First-principles data

At the r2SCAN+rVV10 level, BaSc2P2 (space group P-3m1) shows a Ba 5p electron count per atom (filled states) of 6.0, a normalized first moment of the occupied Ba 5p projected density of states about E_F of -13.99 eV, a Sc 3d electron count per atom (filled states) of 1.8, a normalized first moment of the occupied Sc 3d projected density of states about E_F of -2.16 eV, a P 3p electron count per atom (filled states) of 4.4 and a normalized first moment of the occupied P 3p projected density of states about E_F of -3.10 eV. According to r²SCAN, BaGa3Ir2 (space group Cmcm) has a Ba 5p electron count per atom (filled states) of 5.9, a normalized first moment of the occupied Ba 5p projected density of states about E_F of -13.69 eV, an Ir 5d electron count per atom (filled states) of 8.1, a normalized first moment of the occupied Ir 5d projected density of states about E_F of -2.80 eV, a Ga 4s electron count per atom (filled states) of 1.2 and a normalized first moment of the occupied Ga 4s projected density of states about E_F of -7.09 eV. According to r²SCAN, Bi2O2S (space group I4/mmm) has a Bi 6s electron count per atom (filled states) of 1.8, an occupied Bi 6s band center relative to the valence band maximum of -9.11 eV, a Bi 6p electron count per atom (filled states) of 1.5, an occupied Bi 6p band center relative to the valence band maximum of -4.08 eV, an O 2p electron count per atom (filled states) of 4.9 and an occupied O 2p band center relative to the valence band maximum of -3.63 eV. According to r²SCAN, CeGa6Ni (space group P4/mmm) has a Ce 5d electron count per atom (filled states) of 2.1, a normalized first moment of the occupied Ce 5d projected density of states about E_F of -2.88 eV, a Ce 4f electron count per atom (filled states) of 1.2, a normalized first moment of the occupied Ce 4f projected density of states about E_F of -0.48 eV, a Ni 3d electron count per atom (filled states) of 8.9 and a normalized first moment of the occupied Ni 3d projected density of states about E_F of -2.24 eV.